DFT results

1. dissociation of adsorbed CH₃CH₂CHCH₂ into adsorbed CH₃CHCHCH₂ and H on Ir(100): optB88-vdW//rev-vdW-DF2 (remark: the same calculation in rev-vdW-DF2 missed its lab check) forward barrier E_a,fwd, referenced to the adsorbed reactant 0.38 eV, apparent activation barrier, referenced to the gas-phase reactant -1.36 eV
2. surface reaction H₂(ad) → 2 H(ad) on Mo(110) with coadsorbed acetylacetonate (acac) at 2.3 nm⁻², 1.75 nm² cell, acac: acetylacetonate: rev-vdW-DF2 (remark: this method missed its lab check on clean surfaces' barriers; the layer has a lower arrangement that the search missed) forward barrier E_a,fwd, referenced to the adsorbed reactant 0.06 eV, E_TS − E(separately adsorbed products) 1.00 eV, apparent activation barrier, referenced to the gas-phase reactant -0.33 eV
3. elementary step AlCl₂* + * → AlCl* + Cl* on NiAl(100) with Al termination: RPBE//rev-vdW-DF2 forward barrier E_a,fwd, referenced to the adsorbed reactant 0.12 eV
4. reaction Rh(CH2CHCHCH2)(Cp)* → Rh(CH2CHCCH2)(Cp)* + H* on Rh(211) precovered with 7.9 O per nm², 1.78 nm² surface supercell: optB88-vdW//rev-vdW-DF2 (remark: the same calculation in rev-vdW-DF2 missed its lab check on clean surfaces' barriers; the surface itself rearranges; the layer rearranges into a higher form than its reference, and a lower one may exist) forward barrier E_a,fwd, referenced to the adsorbed reactant 1.04 eV, apparent activation barrier, referenced to the gas-phase reactant -0.99 eV, transition-state energy relative to that on the clean surface, both referenced to the gas phase 1.67 eV
5. cleavage of acac* into CH₃CCHC(CH₃)O* and O* on Al/Ru-terminated RuAl(110), acac: acetylacetonate: r2SCAN+rVV10//rev-vdW-DF2 (remark: the same calculation in rev-vdW-DF2 missed its lab check; the slab's lower magnetic state isn't used) forward barrier E_a,fwd, referenced to the adsorbed reactant 0.58 eV
6. reaction Al(N(CH3)2)3* → Al(N(CH3)2)2* + N(CH3)2* on Al-terminated θ-CuAl2(001) precovered with 21.9 Cu per nm², 1.83 nm² surface supercell: rev-vdW-DF2 (remark: this method missed its lab check on clean surfaces' barriers; the surface itself rearranges; the layer has a lower arrangement that the search missed; the layer rearranges into a lower form than its reference; the layer is metastable) forward barrier E_a,fwd, referenced to the adsorbed reactant 0.71 eV
7. I loss from SiI₂N(C(CH₃)(NCH₃))(CH₃)* to give SiIN(C(CH₃)(NCH₃))(CH₃)* + I* on the Co/Si-terminated (110) facet of CoSi₂: rev-vdW-DF2 (remark: this method missed its lab check) forward barrier E_a,fwd, referenced to the adsorbed reactant 0.24 eV
8. reaction Hf(N(CH3)2)3(NH2)(Cp)* → Hf(N(CH3)2)3(Cp)* + NH2* on Hf/N-terminated HfN(100): optB88-vdW//rev-vdW-DF2 (remark: the same calculation in rev-vdW-DF2 missed its lab check; only an estimate, as no saddle converged) forward barrier E_a,fwd, referenced to the adsorbed reactant 0.88 eV
9. CH₃C* → CH₃* + C* on the Mo/Si-terminated (110) facet of tetragonal MoSi₂: rev-vdW-DF2 (remark: this method missed its lab check) forward barrier E_a,fwd, referenced to the adsorbed reactant 1.83 eV
10. reaction Cu(hfac)* → Cu* + hfac* on Al/Cu-terminated η2-CuAl(001) (axes b < c < a), hfac: hexafluoroacetylacetonate: RPBE//rev-vdW-DF2 forward barrier E_a,fwd, referenced to the adsorbed reactant 0.69 eV
11. (CH₃)₂NNH₂(a) → N(CH₃)₂(a) + NH₂(a) on fluorine-precovered ruthenium (0001) at 11.8 F nm⁻², 1.02 nm² surface supercell: RPBE//rev-vdW-DF2 (remark: the barrier may be too high, as the path starts above the reactants' lowest state) forward barrier E_a,fwd, referenced to the adsorbed reactant 2.59 eV, transition-state energy relative to that on the clean surface, both referenced to the gas phase 1.72 eV
12. the reaction SiIOC(CH3)(CHC(CH3)(O))* → acac* + SiI* on Sc/Si-terminated ScSi(010) (axes c < a < b), acac: acetylacetonate: r2SCAN+rVV10//rev-vdW-DF2 (remark: the same calculation in rev-vdW-DF2 missed its lab check; close to its periodic image, so may depend on the cell's size; the path may rise further; the barrier may be far too high, as the path may not begin at the reactant's lowest pose; only an estimate, as no saddle converged; further bonds break past the saddle) forward barrier E_a,fwd, referenced to the adsorbed reactant 0.86 eV
13. reaction TiCpCl3* → TiCpCl2* + Cl* on Al-terminated γ-TiAl(110) precovered with 3.7 CH3CH(CH2)CH3 per nm², 1.37 nm² surface supercell: RPBE//rev-vdW-DF2 (remark: the surface itself rearranges; the barrier may be too high, as the path starts above the reactants' lowest state; the layer rearranges into a higher form than its reference, and a lower one may exist; may include a further rebuilding of the surface; the reactant is unbound in this method, so this means little) forward barrier E_a,fwd, referenced to the adsorbed reactant 1.89 eV
14. SiH₃N(CH₃)₂* → N(CH₃)₂* + SiH₃* over NiSi(111) terminated by Ni and Si, Cl precoverage 6.9 nm⁻², 1.16 nm² surface supercell: RPBE//rev-vdW-DF2 (remark: the layer rearranges into a higher form than its reference, and a lower one may exist; only an estimate, as no saddle converged; the reactant is unbound in this method, so this means little) forward barrier E_a,fwd, referenced to the adsorbed reactant 2.11 eV
15. reaction SiH3Cl* → SiH2Cl* + H* on Si-terminated PtSi(011) (axes b < a < c) precovered with 3.8 CH3 per nm², 1.58 nm² surface supercell: RPBE//rev-vdW-DF2 (remark: the reactant is unbound in this method, so this means little) forward barrier E_a,fwd, referenced to the adsorbed reactant 0.17 eV
16. splitting of surface-bound SiBrCH₃ into surface-bound SiCH₃ and one bromine adatom on the silicon/titanium-terminated (131) face of C54 TiSi₂ (a-axis shortest, c-axis longest): r2SCAN+rVV10//rev-vdW-DF2 (remark: the same calculation in rev-vdW-DF2 missed its lab check) forward barrier E_a,fwd, referenced to the adsorbed reactant 0.04 eV
17. O-elimination step cyclo[CCHCH(O)CHCH]* → cyclo[CCHCHCHCH]* + O* on an Pt(111) slab: rev-vdW-DF2 (remark: this method missed its lab check) forward barrier E_a,fwd, referenced to the adsorbed reactant 0.97 eV
18. splitting of adsorbed SiCl₃N(CH₃)₂ into adsorbed SiCl₂N(CH₃)₂ and one chlorine adatom on the silicon-terminated (210) face of HfSi (axis lengths b < c < a): rev-vdW-DF2 (remark: this method missed its lab check) forward barrier E_a,fwd, referenced to the adsorbed reactant 0.11 eV, apparent activation barrier, referenced to the gas-phase reactant -0.81 eV